Simulation summary

r2SCAN+rVV10 gives a free film of α-PbO2-type (Pbcn) GeO2 (with H2O at Δμ = -1.5 eV (relative to the free molecule, 0 K), neglecting all but bulk and surface energies) (remark: this method missed its lab check; rough under about 2 nm) a thickness below which it is more stable than the rutile (P42/mnm) phase (at that phase's density) of 0.53 nm.